Simulation summary

Q: What does r2SCAN give for molybdenum hopping between interstitial positions in rutile germanium oxide (path: the lowest for long-range travel along one line, charge +2) (remark: a rival form or path lies close; the supercell may bias an open shell's anisotropy; not checked against measurements)?
A: The energy barrier to migration with the cell volume changed hydrostatically by -1.5% is 1.771 eV, the energy barrier to migration with the cell volume changed hydrostatically by +1.5% is 1.965 eV, the migration barrier E_m (ε_biaxial = -2%, (001) plane) is 1.964 eV, the migration barrier E_m (ε_biaxial = +2%, (001) plane) is 1.627 eV, the lowest migration barrier over all orientations with uniaxial stress along [100] giving -1% strain is 1.872 eV and the lowest migration barrier over all orientations with uniaxial stress along [100] giving +1% strain is 1.831 eV.

Q: What does HSE06 give for chromium substituting for tin in rutile tin(IV) oxide (charge 0, spin 1, about D2h symmetry, nucleus: Sn with 6 O at 2.06 to 2.08 Å, 3.69 Å from the atom with the most spin, mean of 4 alike)?
A: The spin-up minus spin-down electron count in the atom's Voronoi cell is 0.001 electrons, the site-projected net spin of s character (PAW sphere) is 0.001 electrons and the local p-channel spin population (PAW-sphere projection) is 0.001 electrons.

Task: estimate the r2SCAN ΔSCF result for a Ga atom (neighbours O at 1.81, 1.85 and 1.86 Å; H at 1.62 Å; nearest metal Ga at 2.95 Å; 1.62 Å from the defect) at an O vacancy holding two H (charge 0; as two H on metals; the missing O was bonded to 3 Ga and 1 Zn; nearest metals Ga at 1.7 Å, Ga at 2.0 Å, Ga at 2.4 Å, Zn at 2.7 Å and Ga at 3.5 Å) in amorphous mixed oxide of indium, gallium and zinc in the atomic proportions 1:4:1 (remark: not checked against measurements; a learned potential made the glass).
Answer: Ga 2p core-level shift (CLS) from the mean Ga binding energy in the pristine film -0.03 eV

Q: What does PBEsol on HSE06 geometries give for the silicon-calcium pair (Si_Al–Ca_Al) in α-aluminium oxide (space group R3̄c, no. 167) (charge -1, spin 1/2, about C1 symmetry, nucleus: Ca with 6 O at 2.06 to 2.29 Å, part of the defect, 3.1 Å from the atom with the most spin) (remark: this charge is never the stable one; the isotropic part lacks core polarization)?
A: The ⁴³Ca Fermi-contact hyperfine constant is -0.56 MHz and the anisotropic ⁴³Ca hyperfine constant b (A∥ = a + 2b) is -0.09 MHz.

Q: What does HSE06 give for the silicon-fluorine pair (Si_Hf–F_O) in HfZrO₄ (hafnium zirconate) (space group Pc, no. 7) (polar orthorhombic phase, Hf and Zr in alternate (001) planes, charge 0, spin 1/2, on the O site with 2 Hf and 1 Zr at a mean 2.11 Å, about C1 symmetry, nucleus: O with 1 Si at 1.68 Å, 1 Hf at 2.17 Å and 1 Zr at 2.37 Å, 1.68 Å from the atom with the most spin) (remark: this charge is never the stable one)?
A: The isotropic ¹⁷O hyperfine constant A_iso is -78.2 MHz, the ¹⁷O dipolar hyperfine coupling T (A∥ = a_iso + 2T) is -10.9 MHz, the quadrupolar coupling constant χ of oxygen-17 is -3.81 MHz, the asymmetry parameter η is 0.79, the spin-up minus spin-down electron count in the atom's Voronoi cell is 0.070 electrons and the site-projected net spin of s character (PAW sphere) is 0.009 electrons.

Q: What does PBEsol give for polar orthorhombic (Pca21) ZrO2 with La on 6.25% of the cation sites and W on 3.12% of the cation sites (stress-free, one quasi-random Zr29La2WO64 cell, lowest unconstrained path found for polarization reversal in 32 formula units) (remark: not checked against measurements)?
A: The switching barrier E_b is 14.6 meV per formula unit.

Task: estimate the ωB97M-V//ωB97X-D3(BJ) result for gaseous Mo(SiF3)F4.
Answer: multiplicity of the most stable spin state 2

Task: estimate the TASK on r2SCAN+rVV10 geometries result for germanium-doped γ-InSe, R3m, with Ge substituting for 2% of the In atoms (3.4×10²⁰ /cm³) (3D bulk layered phase, charge-neutral ordered dopants, site bonded to 3 Se and 1 In, upper half of its layer along z, undoped r2SCAN+rVV10 cell, 3m dopant site, no spin-orbit) (remark: not checked against measurements; another form is close in energy, and other methods may prefer it).
Answer: total magnetic moment per dopant 1 μ_B, local magnetic moment of Ge 0.17 μ_B and magnetic moment on the atoms neighboring Ge 0.32 μ_B

Task: estimate the r2SCAN-D4//ωB97X-D3(BJ) result for the gas-phase protolysis NbH3Cp2 + HCOOH → NbH3(HCOO)Cp + CpH (remark: the same calculation in ωB97M-V missed its lab check on activation energies; part of the path wasn't followed, so the barrier may be higher).
Answer: enthalpy of activation at 298 K (singlet pathway, from separated reactants) 131.7 kJ mol⁻¹

Q: What does HSE06 on r2SCAN geometries give for a Zn atom (bonded to 5 O; 3.46 Å from the defect) at an O vacancy (charge 0; the missing O was bonded to 1 In and 2 Ga; nearest metals Ga at 1.7 Å, Ga at 1.8 Å, In at 2.6 Å, In at 3.2 Å and Zn at 3.5 Å) in amorphous mixed oxide of indium, gallium and zinc in the atomic proportions 2:3:1 (remark: such values missed their lab check; a learned potential made the glass)?
A: The C_Q(⁶⁷Zn) is -24.7 MHz.

Q: What does HSE06 give for Se on Si's site next to Te on Si's site in diamond cubic Si (space group Fd-3m) (net spin 0 μB at charge +2 and 1 μB at charge +1)?
A: The charge-state transition level (2+/+) referenced to the VBM is 0.77 eV and the charge-state transition level (2+/+) under the CBM is 0.37 eV.

Q: What does RPBE + harmonic transition-state theory on rescaled rev-vdW-DF2 geometries and vibrations give for near-surface diffusion of atomic Cl into the Ru(0001) slab (areal density 1.7 Cl nm⁻², inward hop from the lowest-energy on-surface site to the lowest-energy site between 2.15 and 4.3 Å deep) (remark: not checked against measurements; rough, as the saddle is mainly a motion of other atoms; the saddle leads to a state with a displaced host atom)?
A: The log₁₀ k (T = 200 °C, k in s⁻¹) is -83.4, the log₁₀ k (T = 300 °C, k in s⁻¹) is -66.8 and the log₁₀ k (T = 400 °C, k in s⁻¹) is -55.1.

Q: What does HSE06 give for calcium substituting for aluminum in tetragonal GaAlSb₂ (space group P4̄m2, no. 115) (chemically ordered alloy) (remark: not checked against measurements)?
A: The highest thermodynamically stable charge state is 0.00 e and the minimum stable charge q_min is -1 e.

Task: estimate the DD-r2SCAN result for the vacancy-fluorine pair (V_Ga–F_O) in beta-gallia (Ga site: 4-fold O coordination, mean distance 1.84 Å, O site: 3-fold Ga coordination, mean distance 1.91 Å, net moment 1 μB (q = -1) and 0 μB (q = -2), metastable geometry for q = -2) (remark: such values missed their lab check).
Answer: luminescence band width at 0 K for capture of an electron by the defect with charge -1 0.59 eV

Task: estimate the PBEsol on HSE06 geometries result for Sn on Ga's site next to a vacancy of Ga in zinc-blende GaAs (space group F-43m) (charge 0, spin 1, about Cs symmetry, nucleus: Ga with 4 As at 2.44 to 2.47 Å, 4.58 Å from the atom with the most spin, mean of 2 alike) (remark: probably depends on the cell's size; the isotropic part lacks core polarization).
Answer: ⁶⁹Ga isotropic hyperfine coupling -7.54 MHz and anisotropic part (A∥ − a_iso)/2 of the ⁶⁹Ga hyperfine interaction 0.94 MHz

Task: estimate the r2SCAN on HSE06 geometries result for the nitrogen-boron pair (N_B–B_N) in h-boron nitride (at the measured lattice, charge -1, spin 1/2, about C1 symmetry, nucleus: B with 3 N at 1.46 to 1.49 Å, 4.88 Å from the atom with the most spin) (remark: this charge is never the stable one; in a test radical the isotropic part was over 25% off the all-electron value).
Answer: isotropic hyperfine parameter a for ¹¹B 6.94 MHz and b(¹¹B) (A∥ = a + 2b) 2.65 MHz

Q: What does HSE06 ΔSCF on r2SCAN geometries give for a Zn atom (neighbours O at 1.90, 2.00 and 2.05 Å; H at 1.62 Å; nearest metal In at 2.75 Å; 1.62 Å from the defect) at an O vacancy holding one H (charge -1; as H on metal; the missing O was bonded to 3 In and 1 Zn; nearest metals In at 2.0 Å, In at 2.0 Å, Zn at 2.3 Å, In at 2.5 Å and In at 3.7 Å) in amorphous mixed oxide of indium, gallium and zinc in the atomic proportions 5:1:3 (remark: not checked against measurements; a learned potential made the glass; it may ionize in a larger cell; metals trap two of the electrons, and in HSE06 such forms are almost never as stable as charge +1; without the cell's charged background, about 0.2 eV higher per unit of positive charge)?
A: The Zn 2p core-level shift (CLS) from the mean Zn binding energy in the pristine film is -0.57 eV.

Q: What does PBEsol give for the Σ67 (337)[1-10] symmetric tilt grain boundary in rock-salt MgO (remark: not checked against measurements)?
A: The σ_GB (grain boundary energy) is 2.431 J/m².

Q: What does binary-encounter-Bethe (BEB) theory on G0W0 levels//ωB97X-D3(BJ) give for gaseous ZrCl4(NCMe) (name: (acetonitrile)tetrachlorozirconium) (remark: not checked against measurements)?
A: The total electron-impact ionization cross section at the peak is 24.8 Å² and the incident electron energy at maximum ionization cross section is 70 eV.

Q: What does r2SCAN-D4//ωB97X-D3(BJ) give for the gas-phase dissociative ionization e⁻ + Hf(OMe)4(PMe3) → Hf(OMe)4⁺ + PMe3 + 2 e⁻ (remark: not checked against measurements)?
A: The thermochemical onset at 0 K is 9.26 eV.

Q: What does HSE06 ΔSCF give for a Ga atom (bonded to 3 O at 1.86 to 1.98 Å and 1 Zn at 2.39 Å; 1.4 Å from the defect's centre; 0.6 Å into the amorphous InGa3Zn2O8 from the interface) at an O vacancy (charge 0; 0.2 Å into the amorphous InGa3Zn2O8 from the interface) in a stack of amorphous Al₂O₃ on an amorphous InGa₃Zn₂O₈ substrate (remark: atoms' shifts narrowly missed their lab check; one small model of the interface)?
A: The XPS binding-energy shift of Ga 2p from the same atom's defect-free value is -0.89 eV.

Task: estimate the ωB97X-D3(BJ) result for gaseous Y(iPr)Cl2 (name: dichloro(isopropyl)yttrium).
Answer: Hirshfeld charge on Y 0.74 e, Hirshfeld charge of the iPr ligand -0.09 e and Hirshfeld charge on each Cl atom -0.33 e

Q: What does optB88-vdW on rev-vdW-DF2 geometries give for an ordered monolayer of the carboxylic acid C12H25NO2 (R-COOH → RCOO* + ½ H2, R = 11-aminoundecyl) on bare (110)-oriented molybdenum surface (3.58 × 10¹⁴ molecules/cm², 1 per cell) (remark: not checked against measurements; noisy by about 0.05 eV)?
A: The substrate work function before coating is 4.85 eV.

Q: What does r2SCAN+rVV10 give for a C atom (in C4H10AlO; bonded to 3 H and C; one of 2 alike) of the adsorbed product of the step O-H* + AlMe2(OiPr) → O-AlMe(OiPr)* + CH4 on SiO₂ (amorphous, 4.1 surface OH per nm²) (surface coverage 0.69 nm⁻²) (remark: one small patch, and a learned potential made the glass; the surface is metastable, as it has a lower form; the product may have lower forms)?
A: The bond distance R(C–H) is 1.09 Å, the bonded C–C distance is 1.52 Å and the height relative to the topmost heavy atom of the surface before adsorption is 2.1 Å.

Q: What does G0W0@ωB97X-D3(BJ)//ωB97X-D3(BJ) give for gaseous FCO (name: fluoroformyl radical) (remark: not checked against measurements)?
A: The binding energy of the occupied level numbered 7 from the HOMO, degenerate sets counted once is 18.8 eV, the binding energy of the occupied level numbered 8 from the HOMO, degenerate sets counted once is 18.9 eV, the binding energy of the occupied level numbered 9 from the HOMO, degenerate sets counted once is 21.8 eV, the binding energy of the occupied level numbered 10 from the HOMO, degenerate sets counted once is 22.5 eV, the binding energy of the occupied level numbered 11 from the HOMO, degenerate sets counted once is 34.9 eV and the binding energy of the occupied level numbered 12 from the HOMO, degenerate sets counted once is 40.0 eV.

Q: What does rev-vdW-DF2 with spin-orbit coupling give for HfSSe (Se-Hf-S from the top) on HfSe₂ in the AbC AbC stacking (stacking listed bottom to top, anions in uppercase, layers strained to a common in-plane lattice constant) (remark: not checked against measurements)?
A: The VBM at Γ relative to the vacuum level above is -5.395 eV, the layer-projected weight of the valence band maximum (VBM) on layer 1 from the bottom is 99 %, the layer-projected weight of the valence band maximum (VBM) on layer 2 from the bottom is 1 %, the CBM energy at the M point referenced to the top-surface vacuum level is -5.235 eV, the layer-projected weight of the conduction band minimum (CBM) on layer 1 from the bottom is 45 % and the layer-projected weight of the conduction band minimum (CBM) on layer 2 from the bottom is 55 %.

Q: What does r2SCAN+rVV10 give for a free-standing (001) slab of antipolar orthorhombic (Pbca) ZrO₂ with 6 cation layers (Al one cation layer below the outermost, 2 Al-for-Zr substitution and 1 missing O per 53 Å² cell, nothing adsorbed, axes of the 10.1 × 5.3 × 5.1 Å cell) (remark: this method missed its lab check; includes a lasting rearrangement of the host; the doped film is only metastable with the dopants in the middle; includes a rearrangement of a face with the dopants in the middle)?
A: The energy of segregation from the centre of the film (negative if exothermic) is -0.693 eV per Al.

Task: estimate the ωB97X-D3(BJ) result for the pre-reaction complex of the gas-phase protolysis RhCl(PF₃)₂ + HN(CH₃)₂ → Rh(N(CH₃)₂)(PF₃)₂ + HCl (singlet state).
Answer: r(H–Cl) for the bond made in the reaction 2.40 Å and Mayer bond order for the hydrogen–chlorine bond established in the course of the reaction 0.06

Task: estimate the ωB97M-V/C-PCM//B3LYP-D4 result for aqueous silicon–hydrogen bond oxidation in the SiH(SiH₃)₂–H cluster model of Si with HO₂⁻ as the oxidant (2 additional explicit water molecules, 1 M etchant, stepwise oxidation) (remark: this method missed its lab check; the change with temperature is unreliable; probably too high, as this functional overestimates saddles with a long O-O bond).
Answer: per-bond log10 TST rate (rate in s⁻¹) for 1 M etchant at T = 80 °C 0.0

Q: What does DD-r2SCAN give for the strontium-sulfur pair (Sr_Hf–S_O) in monoclinic hafnium dioxide (lowest-energy configuration for each charge state) (remark: its two charges lie on unlike sites or axes; not checked against measurements)?
A: The charge-state transition level (0/2−) referenced to the VBM is 3.03 eV, the rate of change with pressure of E_T − E_V for the (0/-2) level is 8 meV/GPa and the pressure coefficient of the depth of the (0/-2) charge transition level below the conduction band edge is 0 meV/GPa.

Task: estimate the RPBE//r2SCAN+rVV10 result for the etch step (*Ge)2(*GeI)GeI + H2O(g) → (*Ge)2(*GeI)Ge(OH) + HI(g) (H2O replacing I) on I-terminated Ge(100)-(2×1) (one I per dimer atom) (1.28 nm² surface cell) (remark: not checked against measurements).
Answer: binding energy of the reactant to the surface (negative if bound) 0.34 eV, overall reaction energy (isolated reactants to isolated products) 0.33 eV, reaction energy from separated reactants to adsorbed products 0.37 eV and energy required to desorb the volatile reaction product -0.04 eV

Task: estimate the optB86b-vdW result for an antiparallel bilayer in AbC CbA stacking made of MgBr₂ lying on SnSe₂ (stacking listed bottom to top, anions in uppercase, layers strained to a common in-plane lattice constant) (remark: not checked against measurements; sensitive to the choice of valence shells).
Answer: total energy relative to the AbC AcB stacking 62.81 meV per unit cell and van der Waals gap (distance between facing atomic planes) 3.816 Å